Simulation summary

reaction Ru(cymene)(chd)* → Ru(cyclo[C(CH(CH3)2)CHCHC(CH2)CHCH])(chd)* + H* on Ru(0001) precovered with 10.1 H per nm², 1.59 nm² cell, chd: 1,3-cyclohexadiene, cymene: p-cymene by RPBE//rev-vdW-DF2 (remark: the search may have missed a lower arrangement of the layer; any barrier to entering the layer is left out) => E<sub>TS</sub> relative to the gas-phase reactant 1.84 eV
the reaction MoCp(CO)2(NO)* → Mo(CO)2(NO)* + (Cp)* on Mo(110) precovered with 1.1 (Cp) per nm², 1.75 nm² cell by r2SCAN+rVV10//rev-vdW-DF2 (remark: the same calculation in rev-vdW-DF2 missed its lab check on clean surfaces' barriers; DFT didn't follow the whole path) => E<sub>TS</sub> relative to the gas-phase reactant -4.07 eV